* GaN (P63mc), ordered alloy with B on 1 of 8 Ga sites, wurtzite structure, neutral Ga7BN8 cell of symmetry P3m1: DFT-r2SCAN mean lattice parameter ⟨a⟩ (host-cell basis) 3.115 Å, average lattice constant ⟨c⟩ in terms of the host cell 5.055 Å
* W (Im-3m), periodically ordered alloy containing 1 Ru_W per 16 W lattice sites, neutral W15Ru cell of symmetry Pm-3m: DFT-PBEsol mean lattice parameter ⟨a⟩ (host-cell basis) 3.146 Å